Computed values

bare Ru(0001) vs. amorphous Si3N4 (4.3 nm⁻² NH2, 4.3 nm⁻² NH), initial uptake of tricarbonyl(2,3-dimethylbutadiene)ruthenium after the inhibitor (dimethylamino)trimethylsilane (100 Pa; a full layer wherever it stays), precursor at 10 Pa; transition-state theory on r2SCAN+rVV10 (no better than guessing on published processes) (remark: this method missed its lab check on sticking probabilities; first steps on ideal surfaces, not a film's selectivity; one patch of a glass that a learned potential made; the slab has a lower form; this approach missed its lab check on selectivity; uptake on Ru(0001) is rough); log10 of the uptake rate on Ru(0001) over that on Si3N4 (150 °C) 2.9; log10 of the uptake rate on Ru(0001) over that on Si3N4 (250 °C) 1.8; log10 of the uptake rate on Ru(0001) over that on Si3N4 (350 °C) 1.2